Formula & Space group & Case & Theory & Remark & Result \\
\hline
Hg2Cd3S4Se & I-4m2 & fixed Hg2Mg3S4Se cell & DFT-HSE06 & - & mean NN distance 2.509 Å; mean bond length between the Cd site and its 4 nearest neighbours 2.526 Å \\
CFN & I4mm & - & r²SCAN+D3(BJ) & - & mean NN distance 1.187 Å; average first-shell bond length around the F site 1.248 Å \\
AlWTiHf2N5 & Imm2 & +2% axial strain along [010] at fixed cross-section & DFT-r2SCAN & - & mean NN distance 2.122 Å; min. Hf–1NN distance 2.147 Å; longest center-to-vertex distance in the Hf coordination polyhedron 2.307 Å \\
Cd5ZnS2Te4 & Cm & +3% biaxial strain in the (001) plane, other dimensions held & DFT-HSE06 & - & mean NN distance 2.668 Å; min. Zn–1NN distance 2.403 Å; longest center-to-vertex distance in the Zn coordination polyhedron 2.403 Å \\
MgZn5S3Te3 & P3m1 & +1.5% axial strain along [11-20] at fixed cross-section & DFT-PBEsol & - & mean NN distance 2.461 Å; min. Zn–1NN distance 2.318 Å; longest center-to-vertex distance in the Zn coordination polyhedron 2.643 Å \\
In4Hf2GeO12 & P1 & on the lattice of In4Hf2SnO12 & DFT-r2SCAN & - & mean NN distance 2.025 Å; mean bond length between the Ge site and its 6 nearest neighbours 2.053 Å \\
Ag2CoI4 & P-42m & uud state & rVV10 & - & mean NN distance 2.721 Å \\
In4BiAs2 & P1 & on the lattice of Sn4BiAs2 & DFT-PBEsol & - & mean NN distance 2.728 Å; average first-shell bond length around the In site 2.915 Å \\
WRhNi2 & I4/mmm & -1.5% biaxial strain in the (100) plane, other dimensions held & DFT-r2SCAN & - & mean NN distance 2.567 Å; min. W–1NN distance 2.567 Å; longest center-to-vertex distance in the W coordination polyhedron 2.598 Å \\
NbNi7 & Fm-3m & fixed NbRh7 cell & DFT-PBEsol & - & mean NN distance 2.699 Å; mean bond length between the Ni site and its 12 nearest neighbours 2.699 Å \\
C20H16Br4FeS8Se8 & P-1 & under biaxial strain of -2.4% in the (010) plane, other dimensions fixed & r²SCAN+D3(BJ) & - & mean NN distance 1.458 Å; min. Fe–1NN distance 2.338 Å; longest center-to-vertex distance in the Fe coordination polyhedron 2.382 Å \\
RbK3Ga4H4 & Pm & - & DFT-r2SCAN & doubtful & mean NN distance 2.058 Å \\
Ba2MnSeO6 & P4/mmm & fixed Ba2MnTeO6 cell & DFT-r2SCAN & - & mean NN distance 2.167 Å; mean bond length between the Se site and its 6 nearest neighbours 1.994 Å \\
Ag2MnGeS4 & I-4 & uud state & DFT-PBEsol & - & mean NN distance 2.321 Å \\
SnCd2STe2 & Imm2 & fixed SnGe2STe2 cell & DFT-r2SCAN & - & mean NN distance 2.903 Å; mean bond length between the Cd site and its 6 nearest neighbours 3.008 Å \\
hcp cobalt & - & ++−− spin pattern & DFT-PBEsol & - & mean NN distance 2.435 Å \\